Simulation summary

| compound | symmetry | case | theory | remark | result |
|---|---|---|---|---|---|
| fluorite CaF$_2$ | - | -1% uniaxial strain along [111] | HSE06 | - | electron effective mass m* 0.55 m_0 |
| CeLuK$_2$F$_8$ | P4/mmm, tetragonal | - | PBEsol | - | formation enthalpy -3.58 eV/atom |
| CoSn$_2$ | I4/mcm, tetragonal | - | PBEsol+DMFT | - | largest long-lived d-shell local moment in the paramagnetic state 0.187 μB; largest unscreened (instantaneous) d-shell local moment 1.394 μB; mass enhancement factor 1.361 |
| Sr3In2O4Te2 | R-3m | at 4.5 GPa | HSE06+D3(BJ) | doubtful: it relaxed to a cell whose proportions differ from the given one's by over 8% | cell volume per atom 18.2 Å^3/atom |
| Ta$_3$W$_2$Co | Cmmm, orthorhombic | - | r²SCAN | - | net magnetic moment μ 0.21 μB/atom |
| C$_4$H$_2$N$_2$O$_4$ | P2$_1$/c, monoclinic | at 1.5 GPa | SevenNet-0+D3(BJ) (machine-learned potential) | without LO-TO splitting | maximum zone-center phonon frequency (no LO-TO splitting) 3043 cm-1 |
| Mn2Fe3Pt3 | R3m | at 9 GPa | PBEsol | doubtful: the cells may be in different spin or electronic states, so their differences needn't come from the stated change | electronic DOS in a window of about ±0.4 eV centered on the Fermi energy 1.127 states/eV per atom; largest local spin magnetic moment μ$_{spin}$ 2.702 μB |
| Mn2GeSn | P4/mmm | on the lattice of Mn2GeAl | r²SCAN | - | net magnetic moment μ 1.07 μB/atom |
| MgCdZnS3 | P63mc | - | GLLB-SC | - | calculated smallest direct gap 3.212 eV |
| CO2 | C2/c | at 6 GPa | HSE06+D3(BJ) | - | electron effective mass m* 0.69 m_0 |
| Hg$_2$Zn$_5$Se$_7$ | I$\bar{4}$m2, tetragonal | - | vdW-DF-cx | - | electron effective mass m* 0.05 m_0 |
| NaSnF$_2$Br | P2$_1$/m, monoclinic | - | LDA | - | electron effective mass m* 0.69 m_0 |